| compound | symmetry | method | result | measured |
|---|---|---|---|---|
| monoclinic In$_{2}$Se$_{3}$ | #9 | DFT (r2SCAN) | index of refraction for b-polarized light 2.625; refractive index for light polarized at θ = 73° from z and φ = 0° from x 2.626; refractive index for light polarized at θ = 17° from z and φ = 180° from x 2.691 | - |
| α-Si3N4 | P31c | DFT (r2SCAN) | n$_{o}$ 2.008; refractive index n$_{c}$ (E ∥ c) 1.996 | refractive index = 2.05 (α, at 589 nm, in the basal plane), refractive index = 2.02 (α, single crystal, at 589 nm, along c, immersion) |